Calculated properties

product-side complex on the gas-phase ligand-exchange pathway from Ti(CH$_{3}$)Cl$_{3}$ + Zn(C$_{2}$H$_{5}$)$_{2}$ to Ti(C$_{2}$H$_{5}$)(CH$_{3}$)Cl$_{2}$ + Zn(C$_{2}$H$_{5}$)Cl, singlet by PBE0-D3(BJ)//ωB97X-D3(BJ) (remark: not checked against measurements) → enthalpy relative to the separated reactants at 298 K -46.4 kJ mol⁻¹
product complex of the gas-phase protolysis Sc(Me-amd)Cp2 + HCl → ScCp2Cl + HMe-amd, singlet; HMe-amd: N,N'-dimethylacetamidine, Me-amd: N,N'-dimethylacetamidinate by PBE0-D3(BJ)//ωB97X-D3(BJ) (remark: not checked against measurements) → enthalpy relative to the separated reactants at 298 K -138.5 kJ mol⁻¹
reactant complex of the gas-phase abstraction Ni(Me-amd)2 + CH3 → Ni(CH3NC(CH3)NCH2)(Me-amd) + CH4, doublet; Me-amd: N,N'-dimethylacetamidinate by r2SCAN-D4//ωB97X-D3(BJ) (remark: not checked against measurements) → enthalpy relative to the separated reactants at 298 K -59.0 kJ mol⁻¹
pre-reaction complex of the gas-phase reaction Al(CH$_{3}$)$_{3}$ + HOSiH$_{2}$OSiH$_{2}$OH → Al(OSiH$_{2}$OSiH$_{2}$OH)(CH$_{3}$)$_{2}$ + CH$_{4}$, singlet; path: direct proton transfer from the second OH; second reactant: a molecular model of a pair of neighbouring silanols; surface modeled: silica by PBE0-D3(BJ)//ωB97X-D3(BJ) (remark: not checked against measurements) → enthalpy relative to the separated reactants at 298 K -78.0 kJ mol⁻¹
pre-abstraction complex for MoCl$_{4}$ + SiCl$_{3}$ → MoCl$_{3}$ + SiCl$_{4}$ (gas phase), quartet by PW6B95-D3(BJ)//ωB97X-D3(BJ) (remark: not checked against measurements) → enthalpy relative to the separated reactants at 298 K -51.3 kJ mol⁻¹
product complex of the gas-phase protolysis Nb(N(CH$_{3}$)$_{2}$)5 + H$_{2}$O$_{2}$ → Nb(N(CH$_{3}$)$_{2}$)4(OOH) + HN(CH$_{3}$)$_{2}$, singlet by PW6B95-D3(BJ)//ωB97X-D3(BJ) (remark: not checked against measurements) → enthalpy relative to the separated reactants at 298 K -117.7 kJ mol⁻¹
product complex (PC) for the silylation Co(CH$_{2}$CHCH$_{2}$)(CO)$_{3}$(g) + SiHCl$_{3}$(g) → Co(SiCl$_{3}$)(CO)$_{3}$(g) + CH$_{3}$CHCH$_{2}$(g), singlet by PW6B95-D3(BJ)//ωB97X-D3(BJ) (remark: not checked against measurements) → enthalpy relative to the separated reactants at 298 K -80.3 kJ mol⁻¹
product complex of the gas-phase ligand exchange Ti(N(CH3)2)2Cl2 + SiH2Cl2 → Ti(N(CH3)2)Cl3 + SiH2ClN(CH3)2, singlet by PW6B95-D3(BJ)//ωB97X-D3(BJ) (remark: not checked against measurements) → enthalpy relative to the separated reactants at 298 K -62.5 kJ mol⁻¹